Computed values

acetic acid adsorbed on bare NiSi(010), in the setting Pnma, whose b is the shortest axis, coverage 0.89 per nm², intact by r²SCAN+rVV10 (remark: the thin slab distorts; the surface is metastable, as it has a lower form; at best metastable, as a reacted form is lower in r2SCAN+rVV10) => closest bonding distance of adsorbate O to surface Ni 2.07 Å, closest bonding distance of adsorbate C to surface Si 1.99 Å, closest bonding distance of adsorbate O to surface Si 1.68 Å, largest change in carbon-oxygen bond length on adsorption 0.193 Å, largest change in carbon-hydrogen bond length on adsorption 0.007 Å, largest Δr(C–C) upon adsorption 0.006 Å
HCOOH on Ni(111) by rev-vdW-DF2 => shortest interfacial O–Ni bond, adsorbate O to surface Ni 2.00 Å, r<sub>max</sub>(O–C), adsorbate-internal bonds 1.31 Å, r(C–H) within the adsorbate 1.10 Å, r(O–H) within the adsorbate 1.02 Å
O<sub>2</sub> adsorbate on Ni-terminated δ-Ni<sub>2</sub>Si(100) (lattice axes b < a < c) by rev-vdW-DF2 (remark: some starts fell apart, so it may be short-lived) => shortest interfacial O–Ni bond, adsorbate O to surface Ni 1.79 Å, shortest interfacial O–Si bond, adsorbate O to surface Si 1.70 Å, intra-adsorbate O–O bond length 1.50 Å